DFT results

aluminum nitride AlN, Mn$_{Al}$, charge -1, spin 5/2, about C3v symmetry, nucleus: Al with 4 N at 1.84 to 1.91 Å, 3.08 Å from the atom with the most spin, mean of 3 alike | HSE06 (remark: the isotropic part lacks core polarization) | smallest-magnitude principal value of the ²⁷Al hyperfine tensor 1.08 MHz | intermediate-magnitude principal component of A(²⁷Al) 1.42 MHz | principal ²⁷Al hyperfine coupling of largest magnitude 3.04 MHz
α-Al2O3 (R-3c), interstitial Au, charge 0, spin 1/2, about C1 symmetry, nucleus: Al with 5 O at 1.77 to 1.99 Å, 2.41 Å from the atom with the most spin | HSE06 (remark: this charge is never the stable one; the isotropic part lacks core polarization) | smallest-magnitude principal value of the ²⁷Al hyperfine tensor 64.2 MHz | intermediate-magnitude principal component of A(²⁷Al) 64.4 MHz | principal ²⁷Al hyperfine coupling of largest magnitude 77.9 MHz